Simulation summary

4H-SiC(1-100) with an overlayer of SiO2, C atom (bonded to 1 C at 1.46 Å and 3 Si at 1.89 to 1.91 Å; bonded to the added C; 0.3 Å into the 4H-SiC from the interface) at interstitial C (charge -1; spin moment 1 μB; 1.1 Å into the amorphous SiO2 from the interface) in a stack by r2SCAN ΔSCF on HSE06 geometries (remark: atoms' shifts narrowly missed their lab check; one small model of the interface; the mean of any spin-split line; includes a wider rearrangement of the stack; atoms move off their sites) => EB(C 1s) − ⟨EB⟩(C 1s inside defect-free 4H-SiC) 0.43 eV
pristine Ru(0001) slab, band of the antisymmetric deformation of CH3 bonded to three Ru (2 modes per cell) at the reacting site before the step Me* → CH2* + H* (earlier: Me is adsorbed alone), computational cell 1.0 nm² in area by r2SCAN+rVV10 (remark: not checked against measurements) => integrated IR absorption intensity per cell, polarised along the surface normal 0.0 km/mol
Rh in Fm-3m, brittle cleavage along a (111) sheet of In solutes occupying Rh lattice sites, In coverage 4.0 atoms nm⁻² or 1 per 4 primitive 1×1 cells, no net cell charge, cleavage through a 2.19 Å interlayer gap by r2SCAN+rVV10 on r2SCAN geometries (remark: not checked against measurements; r2SCAN probably overstates the clean faces' magnetism) => relaxed work of separation W_sep (both surfaces combined) 4.55 J/m2
monoclinic HfO2 in P2_1/c, Al-vacancy pair (Al(Hf)–V(O)), 3-fold Hf-coordinated O site, mean distance 2.08 Å, total magnetic moment 1 μB for q = +2 and 0 μB for q = +1, metastable configuration for q = +1 by DD-r2SCAN (remark: from an extrapolated curve; such values missed their lab check) => Franck–Condon relaxation energy in charge state +2 after a vertical transition from charge state +1 1.49 eV, mean number of phonons emitted (Huang–Rhys factor) on relaxing in charge state +2 from the charge +1 geometry 61
surface reaction CH2C(CH2)N* → CH2C(CH)N* + H* over η2-CuAl(001) (Al/Cu termination, b < c < a setting) by RPBE//rev-vdW-DF2 => activation energy (Ea) relative to the adsorbed reactant state 2.12 eV
w-AlN, Sc-vacancy pair (Sc(Al)–V(N)), charge 0, spin 1/2, about Cs symmetry, nucleus: Al with 3 N at 1.89 to 1.92 Å, 2.99 Å from the atom with the most spin, mean of 2 alike by DD-PBE0 on HSE06 geometries (remark: the isotropic part lacks core polarization) => ²⁷Al Fermi contact coupling A_iso 195 MHz, ²⁷Al dipolar hyperfine coupling b (A∥ = a_iso + 2b) 15.0 MHz
clean (001) surface of tetragonal, β-Mo2N-structured W2N, ordered monolayer of the thiol C6H6S (R-SH → RS* + ½ H2, R = phenyl), coverage 3.64 molecules nm⁻², 2 per surface cell by rev-vdW-DF2 (remark: a ring has leant over, and binds through its carbons) => avg. no. of bonds to substrate 5 per molecule, average length of the bonds between the molecule's carbon and surface tungsten 2.38 Å, average length of the bonds between the molecule's sulfur and surface tungsten 2.61 Å
reaction NiCp2* → Ni(Cp)* + (Cp)* on Al-terminated Ni2Al3(10-11) by optB88-vdW//rev-vdW-DF2 (remark: the same calculation in rev-vdW-DF2 missed its lab check; DFT didn't follow the whole path; the saddle is mainly another motion than the bond's breaking) => activation energy (Ea) relative to the adsorbed reactant state 1.05 eV, transition-state energy referenced to the vapor-phase reactant -0.90 eV
Mo/o-Hf0.5Zr0.5O2/Mo stack in short circuit ((001)-oriented Pca2_1 film, (110)-oriented metal), 8 cation planes, ordered alloy, bcc Mo strained to fit the film, single-domain abrupt model, P vs cubic fluorite, top-interface electrode layer of W instead of Mo, P↑ toward the top by r2SCAN+rVV10 (remark: not checked against measurements) => P⊥(mid-film)/P⊥(bulk) 105 %
GaSb (F-43m) with Y on 3.12% of the Ga sites (5.5×10²⁰ cm⁻³), periodic array of neutral dopants, at the undoped r2SCAN+rVV10 lattice, site symmetry 3m, no spin-orbit coupling by LAK on r2SCAN geometries (remark: not checked against measurements; another form is close in energy, and other methods may prefer it) => center of the conduction-band Y d level relative to the valence band edge 1.11 eV, energy above the valence band edge of the bottom of the conduction-band Y d level 0.81 eV, top of the Y d states in the conduction band, measured from the valence band maximum 1.25 eV, proportion of states occupied in the conduction-band Y d level 0.0 %, Y character of the Y d level in the conduction band 31 %
elementary step SiH3N(CH3)2* → SiH2N(CH3)2* + H* on the Si termination of tetragonal MoSi2(112) at 8.1 nm⁻² Cl precoverage, slab area 1.24 × 10⁻¹⁴ cm² per cell by optB88-vdW//rev-vdW-DF2 (remark: the same calculation in rev-vdW-DF2 missed its lab check on clean surfaces' barriers; the surface itself rearranges; the layer has a lower arrangement that the search missed; the saddle has no imaginary mode on a rigid slab; may include a further rebuilding of the surface) => activation energy (Ea) relative to the adsorbed reactant state 1.45 eV
reaction RuCl2(CO)3* → RuCl2(CO)2* + CO* on Ru/Si-terminated CsCl-type RuSi(110) precovered with 6.2 CH3 per nm², slab area 0.97 × 10⁻¹⁴ cm² per cell by r2SCAN+rVV10//rev-vdW-DF2 (remark: the same calculation in rev-vdW-DF2 missed its lab check on clean surfaces' barriers; the surface itself rearranges; the layer rearranges into a higher form than its reference, and a lower one may exist; an adsorbed state may be short-lived) => activation energy (Ea) relative to the adsorbed reactant state 0.30 eV
amorphous In-Ga mixed oxide with a molar In-to-Ga ratio of 1:2, Ga atom (bonded to 5 O; 3.56 Å from the defect) at interstitial H (charge +1; as a hydroxyl; nearest metals Ga at 2.5 Å, In at 2.6 Å, Ga at 2.7 Å, Ga at 2.8 Å and In at 3.2 Å) by HSE06 on r2SCAN geometries (remark: such values missed their lab check; a learned potential made the glass) => NQCC C_Q for Ga-71 15.1 MHz
the Wulff shape of antipolar orthorhombic (Pbca) Hf0.5Zr0.5O2, long axis a, bare, built from the faces (001), (010), (011), (100), (201), (210), (211) by r2SCAN+rVV10 (remark: not checked against measurements) => fractional surface area of the (201) facets 1 %
tetragonal (P42/nmc) ZrO2 co-doped with La on 6.25% and Sc on 6.25% of the cation sites, with compensating vacancies on 3.12% of the O sites, stress-free, Zr28La2Sc2O62 SQS supercell, one configuration by LDA (remark: not checked against measurements; the tetragonal cell is distorted, and is tetragonal only on average; the cell is held, and may deform if free) => ε∞ (mean) 5.46
In_As point defect near the HfO2/In-terminated InAs(001) heterointerface, d = 8.2 Å from interface 1 on the InAs side, upper InAs (001) face with cation termination contacting HfO2, 4×In coordination by HSE06 (remark: one site in one model; a metastable level; includes a wider rearrangement of the stack; its depth differs with its charge; this method missed its lab check) => +4/+3 CTL relative to the InAs VBM 0.01 eV, CTL (+4/+3) depth below the InAs CBM 0.24 eV, thermodynamic transition level ε(+4/+3) relative to the valence band maximum of amorphous HfO2 2.57 eV, thermodynamic transition level (+4/+3), energy below the conduction band minimum of amorphous HfO2 2.99 eV
transition state 2 along the aqueous H3PO4 + H3O⁺ pathway cleaving Si-N in Si(OH)F2-NHSiH3, a cluster representing silicon nitride, 3 further explicit waters, etchant at 1 mol/L, its parts already together, associative path; at this point: H transfer by ωB97M-V/SMD//B3LYP-D4 => Wiberg index of the scissile Si–N bond to the leaving group 0.65, IAO charge on the central Si atom 1.95 e, leaving N atom charge (IAO) -1.11 e
polar orthorhombic (Pca21) ZrO2 with La on 6.25% of the cation sites and Nb on 6.25% of the cation sites, (001) film at +2% biaxial strain, one quasi-random Zr28La2Nb2O64 cell, uniform polarization reversal with oxygen crossing the cation planes, through Pbcm by r2SCAN+rVV10 (remark: this method missed its lab check; real films switch at far lower fields) => intrinsic Ec from the steepest slope of the path (forward) 13.2 MV/cm, intrinsic coercive field from the maximum slope of the switching path, backward 13.1 MV/cm
Pd2Si in P-62m, interstitial C (C(i)) diffusion, top saddle of the [001] path, C neighbours: 1 Si, 4 Pd, Si relaxed off ideal sites by r²SCAN => minimum C-Si distance 1.76 Å, minimum C-Pd distance 2.03 Å, C offset from the closest perfect-lattice Si position (a vacancy) 1.21 Å
TS2 (Si–N bond cleavage, SiCN model cluster SiF3-N(CH3)2, aqueous F⁻ etchant), 3 further explicit waters, etchant at 1 mol/L, associative path; at this point: Si-O forms by ωB97M-V/SMD//B3LYP-D4 => Wiberg index of the scissile Si–N bond to the leaving group 0.68, IAO charge on the central Si atom 1.97 e, leaving N atom charge (IAO) -0.70 e, Wiberg bond index of the forming Si–O bond 0.07
the reaction Ni(iPr-dad)2(g) + 12 HCOOH(g) → Ni(s) + 4 HCN(g) + 24 CO(g) + 26 H2(g), iPr-dad: 1,4-diisopropyl-1,4-diazabutadiene by ωB97M-V with measured sublimation enthalpies (remark: this method missed its lab check) => change in enthalpy on reaction, ΔH, at 298 K 26.45 eV
bare InP(110), etch step *PH2 + *PH → *P + PH3(g) (PH3 forming from PH2 and a neighbouring PH; once the site has reacted with 3 HF), 1.47 nm² cell by ωB97M-V//r2SCAN+rVV10 (remark: not checked against measurements; a higher saddle may lie on the way; the initial surface may have a lower form; the reference surface relaxed to a lower form; the saddle covers only a later part of the step) => reaction barrier 1.59 eV
HfF4(100) with one added HfF4 unit, ligand transfer F* + SiHCl(CH3)2 → Cl* + SiHF(CH3)2, which hands Cl to the added Hf atom (originally bonded to 6 F), 1.52 nm² cell by rev-vdW-DF2//r2SCAN+rVV10 (remark: not checked against measurements) => ΔE_min of the bound states found relative to the separated reactants -0.92 eV, ΔEr from the lowest-energy bound state found to the separated products 0.83 eV
α-cristobalite SiO2(101) with a single-silanol density of 4.9 nm⁻², band of the symmetric La-O stretch of OH bonded to La (one mode per cell) at the reacting site before the step La-O-H* + Hf(NMe2)4 → La-O-Hf(NMe2)3* + HNMe2 (earlier: LaCp3 binds at O-H and loses Cp as CpH, then H2O replaces the grafted group's Cp with OH, releasing CpH (twice)), computational cell 1.6 nm² in area by rev-vdW-DF2 (remark: not checked against measurements; other bonds also changed, which the equation doesn't show; less sure, as it couples to atoms that were held) => integrated IR absorption intensity per cell, polarised along the surface normal 110 km/mol